Simulation summary

At the DFT-PBEsol level, the band of the skeletal bend at CH bonded to two C and Hf (mixed with the skeletal bend at C bonded to three C and Hf; Hf-C stretch of C bonded to three C and Hf; the 3rd highest in wavenumber of 3 such; 2 modes per cell) at the reacting site after the step O-H* + Hf(MeCp)2Me(OMe) → O-Hf(MeCp)2Me* + MeOH on α-cristobalite SiO2(101) with 4.9 single silanols per nm² (1.6 nm² cell) (remark: not checked against measurements; the product may have lower forms) shows an infrared intensity (per cell, field normal to the surface) of 1.4 km/mol.